Crystal; Symmetry; System; Functional; Remark; CQ(¹⁴N) [MHz]; ∫(ρ↑ − ρ↓) dV over the atom's Voronoi cell [electrons]
β-trisilicon tetranitride; No. 176; nearest-neighbor H(i)–H(i) pair, charge -1, spin 1/2, about Cs symmetry, nucleus: N with 3 Si at 1.71 to 1.75 Å, 1.75 Å from the atom with the most spin, mean of 2 alike, the higher in isotropic coupling's size of 2 such; r2SCAN on HSE06 geometries; this charge is never the stable one; -2.09; 0.058
wurtzite aluminium nitride; -; nearest-neighbor V(Al)–V(N) pair, charge -1, spin 1/2, about Cs symmetry, nucleus: N with 4 Al at 1.84 to 1.93 Å, 3.13 Å from the atom with the most spin, mean of 2 alike; r2SCAN on HSE06 geometries; -; 0.47; 0.032
wurtzite gallium(III) nitride; No. 186; point defect Ga(N), charge +2, spin 1, about C3v symmetry, nucleus: N with 4 Ga at 1.91 to 1.96 Å, 3.28 Å from the atom with the most spin, mean of 6 alike; r2SCAN on HSE06 geometries; -; 0.50; 0.080